1. brookite titanium dioxide in Pbca, no. 61, uniaxial strain ∥ [100]: +1.5%: HSE06 hybrid DFT calculated band gap 3.8 eV [observed: unstrained TiO2 (brookite, Pbca): band gap = 3.1 eV]